wurtzite AlN, Mn_Al defect, charge -1, spin 5/2, about C3v symmetry, nucleus: N with 3 Al at 1.84 to 1.85 Å and 1 Mn at 2.08 Å, 2.08 Å from the atom with the most spin by r2SCAN on HSE06 geometries (remark: in a test radical the isotropic part was over 25% off the all-electron value) → isotropic hyperfine parameter A_iso of ¹⁴N 1.95 MHz, dipolar hyperfine coupling T of ¹⁴N (A∥ = A_iso + 2T) 0.27 MHz
h-BN, B_N–N_B complex, at the measured lattice, charge -1, spin 1/2, about C1 symmetry, nucleus: N with 2 B at 1.38 to 1.45 Å and 1 N at 1.42 Å, part of the defect, 2.61 Å from the atom with the most spin by r2SCAN on HSE06 geometries (remark: this charge is never the stable one; in a test radical the isotropic part was over 25% off the all-electron value) → isotropic hyperfine parameter A_iso of ¹⁴N 1.90 MHz, dipolar hyperfine coupling T of ¹⁴N (A∥ = A_iso + 2T) 2.16 MHz
β-Si3N4, Ag_i defect, charge -2, spin 1/2, about Cs symmetry, nucleus: N with 4 Si at 1.75 to 1.93 Å, 1.92 Å from the atom with the most spin by DD-PBE0 on HSE06 geometries (remark: this charge is never the stable one) → isotropic hyperfine parameter A_iso of ¹⁴N 7.08 MHz, dipolar hyperfine coupling T of ¹⁴N (A∥ = A_iso + 2T) 4.41 MHz, ¹⁴N nuclear quadrupole coupling constant -1.15 MHz, Voronoi spin population of the atom 0.086 electrons
wurtzite GaN (P63mc), Fe_Ga–N_i complex, charge +2, spin 2, about C1 symmetry, nucleus: N with 1 N at 1.18 Å, 1 Fe at 1.96 Å and 1 Ga at 2.00 Å, part of the defect, 1.96 Å from the atom with the most spin by HSE (remark: may be spin-contaminated) → isotropic hyperfine parameter A_iso of ¹⁴N 3.34 MHz, dipolar hyperfine coupling T of ¹⁴N (A∥ = A_iso + 2T) -2.32 MHz, ¹⁴N nuclear quadrupole coupling constant 4.31 MHz, electric field gradient asymmetry parameter 0.37, Voronoi spin population of the atom -0.172 electrons, spin-up minus spin-down s occupation in the atom's PAW sphere 0.001 electrons